DFT results

1. VTi4C5 in R-3m, #166: optB88-vdW (remark: doubtful: it includes the strain energy of another functional's geometry) formation energy from the elements -0.95 eV per atom
2. Bi2Se3 in Pnma, at 1.5 GPa: r²SCAN+rVV10 (remark: doubtful) m_h* (harmonic average over directions) 0.579 m0 [lab value: Bi2Se3 (R-3m) at ambient pressure: hole mass 0.12 m_e]
3. SnEuN2 in P3m1, #156, under biaxial strain of -0.8% in the (0001) plane: DFT (PBE) cell parameter a 3.725 Å, cell parameter along the c axis 6.078 Å, crystal density 6.790 g/cm3, average nearest-neighbor distance ⟨d_NN⟩ 2.167 Å, shortest N–neighbor distance in the first coordination shell 2.054 Å, maximum first-shell bond length around nitrogen 2.526 Å
4. Si2GeSn in P-4m2, #115, -3% axial strain along [001] at fixed cross-section: SCAN calculated E_g 0.39 eV
5. WZr4Si5 in R-3m, #166, at 2 GPa: r2SCAN meta-GGA V/N 18.5 A^3/atom
6. Al2Cu2Ag in R3m, #160: EAM (force field) V/N 15.0 A^3/atom
7. TiMg2GeO6 in R3, #146: MACE-MPA-0 (machine-learned potential) (remark: without LO-TO splitting) maximum zone-center phonon frequency (no LO-TO splitting) 684 cm⁻¹
8. Hf2ZrBa3O9 in P-3m1, #164: DFT (PBEsol) Voigt–Reuss–Hill shear modulus 103.2 GPa, Young's modulus (Voigt–Reuss–Hill average) 256.7 GPa, elastic stiffness constant C11 299.3 GPa, elastic stiffness constant C12 94.97 GPa, elastic stiffness constant C13 107.2 GPa
9. Ba3ZrTi2O9 in P4mm, +3% uniaxial strain along [100], other dimensions held: MACE-MPA-0 (machine-learned potential) strain energy per atom 9.254 meV atom⁻¹, uniaxial normal stress (compression negative) 6.741 GPa
10. Ti2SiGe in P2/m, -2.4% uniaxial strain along [100]: DFT (PBE) maximum first-shell bond length around silicon 2.900 Å, avg. transverse strain ε_T 0.599 %
11. orthorhombic perovskite TiBaO3: WC calculated E_g 2.15 eV [lab value: TiBaO3 (P4mm): band gap 3.3 eV (n-type)]
12. FeB-type TiSi in Pnma, #62, uniaxial strain ε = -0.5% along [010]: r2SCAN meta-GGA density of states N(E) averaged over approximately E_F ± 0.2 eV 0.282 states/eV per atom, strain energy per atom 0.294 meV atom⁻¹, uniaxial normal stress (compression negative) -1.140 GPa